- K₃Zr(SO₄)F₅·H₂O(011) surface [No. 14], outermost layer H, subsurface K₂F₂ (out of K₂O₂F₃), F (out of FH), O, a half-occupied layer of Zr₂H₂, F, K, H (out of FH), O₂F (out of K₂O₂F₃), FH and O, from the bulk band edges: r²SCAN conduction band minimum below the vacuum level 0.23 eV
- Zn₂HgSe₃(101) surface [No. 9], outermost layer Se, subsurface HgZn₂Se, from the bulk band edges: HSE conduction band minimum below the vacuum level 4.56 eV
- ordered Mg₀.₁₂₅Zn₀.₈₇₅O(021) surface [No. 8], outermost layer MgZn₃O₄, subsurface Zn₄O₄, from the bulk band edges: HSE conduction band minimum below the vacuum level 3.88 eV
- SnSc₂MgO₆(112̄0) surface [No. 146], outermost layer O, subsurface 2 O, from the bulk band edges: r²SCAN conduction band minimum below the vacuum level 3.09 eV
- MgHg2Te3 [Cc], (010) surface, ending in MgHgTe2 over MgHgTe2, from the bulk band edges: r²SCAN+rVV10 conduction band minimum below the vacuum level 4.75 eV
- CdSb₂(010) surface [No. 33], outermost layer Sb, subsurface Cd, from the bulk band edges: r²SCAN+rVV10 conduction band minimum below the vacuum level 4.29 eV
- ZnNa₂S₂(110) surface [No. 72], outermost layer Na, subsurface S, from the bulk band edges: HSE conduction band minimum below the vacuum level 0.97 eV
- Zn5Te4S [Imm2], (010) surface, ending in Zn over Te, Te, Zn and ZnS, from the bulk band edges: r²SCAN+rVV10 conduction band minimum below the vacuum level 3.70 eV
- CsAuF6 [R-3], (11-20) surface, ending in F over F and F, from the bulk band edges: r²SCAN conduction band minimum below the vacuum level 6.32 eV
- ZnInGaTeSe3 [P1], (001) surface, ending in half a plane of Te over Se, from the bulk band edges: HSE conduction band minimum below the vacuum level 4.30 eV
- ZnTa2N4 [Fd-3m], (110) surface, ending in half a plane of N over half a plane of Ta, half a plane of N and ZnTaN2, from the bulk band edges: r²SCAN conduction band minimum below the vacuum level 4.90 eV
- ZrMnSr₂O₆(311) surface [No. 225], outermost layer SrO (out of SrO₃), subsurface Mn, from the bulk band edges: r²SCAN+U conduction band minimum below the vacuum level 2.11 eV